Calculations on ordered Sn-for-W substitution (1 per 16 W sites) in W (tungsten) (space group Im-3m, #229) (uncharged W15Sn ordered cell, symmetry Pm-3m) with r2SCAN (remark: good to about 1 Å³) yield a volume change per Sn atom relative to the pure host of 3.4 Å3.